First-principles data

Within DFT (r2SCAN), BaSrPH [P63mc] is found to have a lowest zone-center optical phonon frequency (negative if imaginary) of 55.66 1/cm, a relative permittivity εr (electronic contribution, averaged over directions) of 5.580, an isotropically averaged refractive index n(λ → ∞) of 2.362 and a birefringence (ne − no) of 0.028.
Within MACE-MPA-0 (machine-learned potential), TiO₂ [I4̄, #82] (constrained to the GeO₂ lattice) is found to have a lowest zone-center optical phonon frequency (negative if imaginary) of 34.62 1/cm.
MoZrN [Pmn2₁, #31] was studied in PET-OMAD-S (machine-learned potential), where its lowest zone-center optical phonon frequency (negative if imaginary) equals 137.4 1/cm.
Pt3S2Se4 [P3m1] was studied in rVV10, where its lowest zone-center optical phonon frequency (negative if imaginary) equals 28.74 1/cm.